{"compound": "BiScTe3", "space_group": "R3m, No. 160", "method": "hybrid DFT (HSE06)", "theoretical minimum direct energy gap [eV]": 1.30}